Q: What does ωB97X-D3(BJ) give for gaseous MgCp(NHtBu)⁺ (doublet, cation of: (tert-butylamido)(cyclopentadienyl)magnesium)?
A: The Mg-C distance (center to ligand) is 2.251 Å, the Mg-N distance is 2.053 Å and the Cp-Mg-N angle is 172 degrees.

Q: What does ωB97X-D3(BJ) give for gaseous Mg(tBu)2⁻ (doublet, anion of: bis(tert-butyl)magnesium)?
A: The Mg-C distance (center to ligand) is 2.191 Å and the C-Mg-C angle is 119 degrees.